Simulation summary

an isolated neutral C–Zn atom pair (lowest-energy state found, separate α and β spatial orbitals) was studied in scalar-relativistic r2SCAN, where its difference between the numbers of majority- and minority-spin electrons at 0.9 Å equals 2, its difference between the numbers of majority- and minority-spin electrons at 1 Å equals 2, its difference between the numbers of majority- and minority-spin electrons at 1.1 Å equals 2, its difference between the numbers of majority- and minority-spin electrons at 1.2 Å equals 2, its difference between the numbers of majority- and minority-spin electrons at 1.3 Å equals 2 and its difference between the numbers of majority- and minority-spin electrons at 1.4 Å equals 2.

the gas-phase reaction Ti(NMe2)3(hmds) → Ti(NMe2)3 + hmds (hmds: bis(trimethylsilyl)amido) was studied in a collision-limit estimate on ωB97M-V//PBE0-D3(BJ) (remark: not checked against measurements), where its log10 of an upper bound on the high-pressure rate constant in s⁻¹ at 200 °C equals -22.6, its log10 of an upper bound on the high-pressure rate constant in s⁻¹ at 300 °C equals -14.9 and its log10 of an upper bound on the high-pressure rate constant in s⁻¹ at 400 °C equals -9.5.

The band of the bend of OH bonded to two Al (the highest in wavenumber of 3 such; one mode per cell) at the reacting site after the step O-H* + SiMe3Cl → O-SiMe3* + HCl on (0001)-oriented α-Al₂O₃ with a hydroxylated surface (15.3 bridging OH sites/nm²) (supercell cross-section 1.4 nm²) was studied in HSE06-D3(BJ) (remark: not checked against measurements; the product may have lower forms), where its infrared band strength per cell for out-of-plane polarisation equals 7.0 km/mol.

The band of the rock of NH2 bonded to Ga (mixed with the wag of NH2 bonded to Ga; the 3rd highest in wavenumber of 3 such; 2 modes per cell) on GaN(0001) covered by 3/4 ML NH₂ + 1/4 ML NH₃ at Ga atop sites (supercell cross-section 1.0 nm²) was studied in GGA-PBEsol (remark: not checked against measurements; the slab has an unscreened polarization field), where its infrared band strength per cell for out-of-plane polarisation equals 0.0 km/mol.

the reaction C₂F₄(g) → 2 CF₂(g) (parent molecule: tetrafluoroethylene) was studied in r2SCAN-D4//ωB97X-D3(BJ) (remark: not checked against measurements), where its dissociation energy at 0 K equals 3.19 eV.

the Sb-for-Si substitution at an undercoordinated Si site (three Si–N back bonds, one dangling bond) near the interface in SiO₂-capped Si₃N₄ (within non-crystalline Si₃N₄, 2.0 Å from interface no. 1) was studied in TASK (remark: one site in one model; shallow levels aren't counted; the defect moves or rebonds away from this site), where its q(E_F = E_VBM), a-Si₃N₄ equals 0.00 e and its q(E_F = E_CBM), a-Si₃N₄ equals -2 e.

Within r2SCAN+rVV10, a freestanding (112̄0)-oriented film of wurtzite ZnO (P63mc, 10 cation layers thick) (each surface carrying 2 added H₂O per 29 Å²) (remark: not checked against measurements; sensitive to the arrangement of H) is found to have a layer-averaged bond length for cation layer 1 (layer 1 at the face with the higher vacuum level) of 1.975 Å, a layer-averaged bond length for cation layer 2 (layer 1 at the face with the higher vacuum level) of 1.972 Å, a layer-averaged bond length for cation layer 3 (layer 1 at the face with the higher vacuum level) of 1.970 Å, a layer-averaged bond length for cation layer 4 (layer 1 at the face with the higher vacuum level) of 1.969 Å, a layer-averaged bond length for cation layer 5 (layer 1 at the face with the higher vacuum level) of 1.969 Å and a layer-averaged bond length for cation layer 6 (layer 1 at the face with the higher vacuum level) of 1.969 Å.

perovskite-type SrHfO₃ ((111)-oriented film under 0% biaxial strain, Pnma phase) was studied in DD-PBE0 on r2SCAN+rVV10 geometries (remark: not checked against measurements), where its calculated band gap E_g equals 6.38 eV.

A sodium-on-hafnium substitution in m-HfO₂ (spin-polarized, total moment 1 μB at charge state 0 and 0 μB at charge state -1, not the lowest-energy structure but a metastable one at charge state -1) was studied in r2SCAN + one-dimensional multiphonon theory with HSE06 coupling (remark: one vibration describes it poorly; the host also self-traps holes; from an extrapolated curve; near or past the s-wave limit, so it only shows fast capture; such values missed their lab check badly, and real capture can be far faster), where its direct nonradiative multiphonon hole capture cross section at T = 300 K, initial charge state -1 equals 1.3e-12 cm².

Within r2SCAN+rVV10 on rescaled rev-vdW-DF2 geometries, one B atom in Cu(111) (substitutional site, top surface layer) (remark: the same calculation in rev-vdW-DF2 missed its lab check on pure metals) is found to have a substitutional impurity formation energy (μ_B set by gaseous BH₃ minus 3/2 H₂, μ_Cu by bulk solid Cu) of 0.42 eV and an energy change on moving the impurity to this site from an equivalent site 4.1 Å below the surface of -0.34 eV.

NiTa₂S₅ (space group Cmcm, orthorhombic) (crystal structure from r²SCAN, cell edges a, b, c in order of increasing length) was studied in GGA-PBEsol (remark: without dispersion, so weakly bound layers or chains may lie too far apart; it has a gap, or nearly one, in some functional, so may be no metal), where its ρ₀λ product along a (constant mean free path approximation) equals 60.5 ×10⁻¹⁶ Ω m², its b-axis ρ₀λ figure of merit in the constant-mean-free-path approximation equals 1410 ×10⁻¹⁶ Ω m², its (ρ₀λ)_c, constant mean free path equals 323 ×10⁻¹⁶ Ω m² and its ratio λ/⟨σ⟩ of mean free path to direction-averaged conductivity (constant λ) equals 148 ×10⁻¹⁶ Ω m².

SiCl₂OC(CH₃)(CHC(CH₃)(O)) adsorption on Co/Si-terminated CoSi(100) was studied in r2SCAN+rVV10//rev-vdW-DF2 (remark: the same calculation in rev-vdW-DF2 missed its lab check; the slab's lower magnetic state isn't used), where its formation energy relative to CH₄(g), H₂O(g), SiH₄(g), HCl(g) and H₂(g) equals 0.66 eV.

MoCp(CO)2 adsorbed on Mo(321) was studied in rev-vdW-DF2, where its minimum Mo-Mo bond length between adsorbate and surface equals 2.79 Å, its shortest adsorbate-to-substrate C–Mo bond distance equals 2.12 Å, its shortest adsorbate-to-substrate O–Mo bond distance equals 2.12 Å, its d_max(Mo-C) within the adsorbate equals 2.35 Å, its longest C-C bond length in the adsorbate equals 1.44 Å and its d_max(C-O) within the adsorbate equals 1.40 Å.

Within LAK, La3V2N6 (space group I4/mmm) (r2SCAN structure) is found to have a ρ₀λ product along a (constant mean free path approximation) of 22.5 ×10⁻¹⁶ Ω m², a (ρ₀λ)_c, constant mean free path of 281 ×10⁻¹⁶ Ω m² and a ratio λ/⟨σ⟩ of mean free path to direction-averaged conductivity (constant λ) of 32.5 ×10⁻¹⁶ Ω m².

Within r2SCAN-D4//ωB97X-D3(BJ), the reaction IrO(OH)₂(g) + e⁻ → IrO(OH)⁺(g) + OH(g) + 2e⁻ (remark: not checked against measurements) is found to have a thermochemical reaction threshold ΔE(0 K) of 12.90 eV.

Ti adatom on free-standing graphene with a divacancy was studied in HSE06+rVV10 on r2SCAN+rVV10 geometries (remark: the same calculation in r2SCAN+rVV10 missed its lab check), where its depth of the deepest binding site below the free-atom energy (positive if bound) equals 7.09 eV, its transition-state energy relative to the isolated atom, for passage through the sheet equals -5.92 eV, its energy change from an adatom on the pristine sheet to the most stable site equals -5.75 eV and its relative energy of the pass-through transition state (zero: adatom on pristine sheet) equals -4.58 eV.

Within HSE06 on r2SCAN geometries, an O atom (neighbours Ga at 1.84 Å (which has 3 O), Zn at 1.95 Å (4 O), In at 2.16 Å (6 O); 3.06 Å from the defect) at an O vacancy (charge 0; the missing O was bonded to 1 In, 2 Ga and 1 Zn; nearest metals Ga at 1.7 Å, Zn at 1.8 Å, In at 2.4 Å, Ga at 2.5 Å and Ga at 3.4 Å) in amorphous InGaZnO4 of low density (5.53 g/cm³) (remark: such values missed their lab check; a learned potential made the glass) is found to have a ¹⁷O C_Q of 4.50 MHz and a quadrupolar asymmetry of 0.75.

the reaction acac* + HI* → Hacac* + I* on Ni(111) (Hacac: acetylacetone (enol), acac: acetylacetonate) was studied in r2SCAN+rVV10//rev-vdW-DF2 (remark: not checked against measurements), where its reaction energy for separately adsorbed reactants and products equals -1.55 eV.

V_O near the a-HfO₂/a-InGa₃Zn₂O₈ interface (interface 2, depth 5.0 Å into a-InGa₃Zn₂O₈, CN(Ga) = 2, CN(In) = 1, Fermi energy at the a-InGa₃Zn₂O₈ VBM, molecular O₂ as reference) was studied in HISS (remark: one site in one model; a nearby site is lower; a lower state of another sort isn't counted; includes a wider rearrangement of the stack; not converged with the cell's size; a lower structure may be missing; not checked against measurements), where its defect formation energy in charge state +2 equals -3.61 eV.

A Hf atom (in F5H5HfN3W; bonded to 3 N and F, and to 3 N of the surface) of the adsorbed product of the step Hf-N-H* + WF6 → Hf-N-WF5* + HF (earlier: HfCl4 binds at N-H and loses Cl as HCl, then NH3 replaces the grafted group's Cl with NH2, releasing HCl (three times)) on β-Si3N4(0001) with 6.0 NH2 and 6.0 NH per nm² (coverage 0.67 per nm²) was studied in r2SCAN+rVV10 (remark: the product may have lower forms), where its smallest bonded Hf–N distance equals 2.07 Å, its longest Hf–N bond length equals 2.33 Å, its length of the Hf–F bond equals 2.26 Å, its d_min(Hf_ads–N_surf) equals 2.17 Å, its longest Hf–N bond length to the surface equals 2.36 Å and its perpendicular height above the outermost heavy atom of the adsorbate-free substrate equals 0.8 Å.

Within r²SCAN, wurtzite GaN with 41.7% Sc on the cation sublattice, the Sc atoms filling neighboring basal planes in turn (relaxed lattice, Ga₂₈Sc₂₀N₄₈ simulation cell, single ferroelectric domain) (remark: not checked against measurements) is found to have an e33 of 1.03 C/m2, an e31 of -0.35 C/m2, an e15 of -0.31 C/m2 and an e31,eff of a substrate-clamped thin film of -0.80 C/m2.

Within ωB97X-D3(BJ), gaseous OsMe (name: methylosmium) is found to have an Os partial atomic charge (Hirshfeld) of 0.07 e, a Hirshfeld (stockholder) charge of the coordinated methyl group of -0.07 e, a spin population (Hirshfeld) of the osmium atom of 2.92 and a CH3 spin population (Hirshfeld) of 0.08.

t-phase ZrO₂ (P42/nmc) with 6.25% Y (cation-site basis) and 1.56% compensating O vacancies (O-site basis) (on a (001) polar-phase template at -2% epitaxial strain, in its own energetically favored orientation, one Zr₃₀Y₂O₆₃ quasirandom configuration) was studied in r2SCAN+rVV10, where its Y effective coordination number equals 7.8, its average bond length of Y equals 2.302 Å, its Zr effective coordination number equals 6.9, its average bond length of Zr equals 2.150 Å, its O effective coordination number equals 3.5 and its average bond length of O equals 2.159 Å.

Within ωB97M-V//ωB97X-D3(BJ), the reaction RuBr(CO)₃(g) + e⁻ → RuBr(CO)₂⁺(g) + CO(g) + 2e⁻ (remark: not checked against measurements) is found to have a thermochemical reaction threshold ΔE(0 K) of 9.80 eV.

interstitial C at the coincidence interface of B20 CoSi(001) with Ta-terminated WC-type TaN(0001) (one solute atom per 1.54 nm², matched at 8:21 surface cells, rotated by 0°, TaN strained by -0.5% and -1.5%) was studied in GGA-PBEsol (remark: the same calculation in r2SCAN missed its lab check; an idealized interface, with no sites tried inside the TaN; the interface was relaxed in a higher electronic state; a lower, rearranged form isn't counted; the conductor would break within itself first), where its free-surface minus interface segregation energy per solute atom (Rice-Wang, negative = embrittling), with the solute on the CoSi fracture surface equals 1.18 eV.

Within r2SCAN+rVV10, S-substitutional As in freestanding ML 1T-SnS₂ (remark: such values missed their lab check) is found to have an E(+/-) - E_VBM of 0.93 eV, an E_CBM - E(+/-) of 1.02 eV and a Fermi-level position of the +1/-1 charge-state transition, with the vacuum level as zero of -6.18 eV.

Within harmonic transition-state theory on rev-vdW-DF2, the reaction CCHCH2CCCH2CH2CO* → CCHCHCCCH2CH2CO* + H* on Ir(211) (remark: this method missed its lab check on barriers) is found to have a log10 of the forward rate coefficient in s⁻¹ at 200 °C of 7.2, a log10 of the forward rate coefficient in s⁻¹ at 300 °C of 8.2, a log10 of the forward rate coefficient in s⁻¹ at 400 °C of 8.9 and a log10 k_b (s⁻¹ per site, unit coverages) at 300 °C of 1.7.

Within PBEsol ΔSCF on HSE06 geometries, an O atom (bonded to 1 H at 0.96 Å, 1 Si at 1.67 Å and 1 Hf at 2.23 Å; bonded to the added H; 1.6 Å into the amorphous SiO2 from the interface) at interstitial H (charge +1; 2.1 Å into the amorphous SiO2 from the interface) in a stack of HfO₂ on SiO₂ (both amorphous) (remark: atoms' shifts narrowly missed their lab check; one small model of the interface) is found to have a final-state (screening) contribution to the O 1s binding energy shift relative to the same atom in the defect-free structure of 0.82 eV.

Randomly placed Sc atoms on Si sites in ScSi (space group Cmcm) (6.2 per 100 lattice sites, or 12% of the Si sites) was studied in GGA-PBEsol, where its DOS at E_F equals 0.70 states/(eV atom).

The etch step *RuF + *F → RuF2(g) (the Ru is an adatom, and takes F from the terrace) on (0001) surface of ruthenium carrying 4.0 F per nm² on the terrace (1.01 nm^2 surface supercell) was studied in r2SCAN+rVV10 (remark: not checked against measurements; the open-shell product is less sure), where its E_rxn to the isolated products equals 4.05 eV, its E_des(product) equals 3.72 eV and its desorption energy of the gaseous product from its lowest adsorbed form found equals 3.95 eV.

Within r²SCAN, substitutional Al on the Ti site in amorphous TiB₂ (mean value over the sites sampled) (remark: a learned potential made the glass) is found to have a Bader charge of Al of 2.12 e, a V_Bader(Al) of 5.5 Å³, a magnetic moment of Al of 0.0 μ_B and a NN distance around Al of 2.24 Å.

Within HSE06 on r2SCAN geometries, a Ga atom (bonded to 5 O; 3.21 Å from the defect) at an O vacancy (charge 0; the missing O was bonded to 3 Ga; nearest metals Ga at 1.4 Å, Ga at 1.5 Å, Ga at 2.1 Å, Ga at 3.2 Å and Ga at 3.3 Å) in amorphous Ga-Zn oxide (Ga:Zn = 5:1) (remark: such values missed their lab check; a learned potential made the glass) is found to have a NQCC C_Q for Ga-71 of 22.6 MHz.